{"compound": "α-cristobalite SiO2(101) with 4.9 single silanols per nm²", "system": "O atom (in C3H9O4Si; bonded to O and Si) of the adsorbed product of the step O-SiMe2(OMe)* + O3 → O-SiMe(OMe)(OOOMe)* (earlier: SiMe2(OMe)2 binds at O-H and loses OMe as MeOH), coverage 0.61 per nm²", "method": "HSE06 ΔSCF on r²SCAN+rVV10 geometries", "remark": "its lab check passed, but had no case like this; the product may have lower forms; less sure, as electrons probably drifted into a level that the hole pulls down", "O 1s core-level binding energy (CLBE, from the surface's pre-adsorption vacuum level, aligned to one measured peak) [eV]": 539.02, "O 1s binding energy shift relative to the substrate peak [eV]": 1.07}